First-principles data

initially bare TiN(100), then modified (added Cl: 2.8 per nm²), recoil ejection of TiCl from the surface, kick along the outward normal to the group TiCl as a whole, which has 5 Ti-N bonds to the surface and whose Ti lies 2.31 Å below the highest atom, 0.71 nm² cell at 0 K, one trajectory after a recoil of 8.573 eV; r2SCAN molecular dynamics; net restoring force F acting on the recoiling TiCl at 13.32 fs: 3.04 eV/Å; net restoring force F acting on the recoiling TiCl at 24.46 fs: 4.19 eV/Å; net restoring force F acting on the recoiling TiCl at 39.51 fs: 3.83 eV/Å; net restoring force F acting on the recoiling TiCl at 59.11 fs: 2.55 eV/Å; net restoring force F acting on the recoiling TiCl at 84.37 fs: 1.48 eV/Å; net restoring force F acting on the recoiling TiCl at 118.05 fs: 0.76 eV/Å